* clean InN(10-10), neutral B atom on In's site, 1.61 nm² cell: r2SCAN+rVV10 Bader charge of B in the topmost layer 2.21 e, Bader charge of B in the first subsurface layer 2.21 e, Bader partial charge on boron in the 3rd atomic layer 2.17 e, q_Bader(B), fourth atomic layer 2.18 e, Bader charge of B in the fifth subsurface layer 2.17 e
* tetragonal ZnMgSe₂ in P-4m2, No. 115, boron in an interstitial position, ordered alloy: r2SCAN+rVV10 boron Bader net charge at a total defect charge of +3 0.75 e, boron Bader net charge at a total defect charge of +1 0.49 e, boron Bader net charge at a total defect charge of 0 0.22 e, boron Bader net charge at a total defect charge of -1 0.07 e
* tetragonal AlGaSb₂ in P-4m2, No. 115, boron in an interstitial position, ordered alloy: r2SCAN+rVV10 (remark: the guest may have taken a host atom's site) boron Bader net charge at a total defect charge of +1 -0.33 e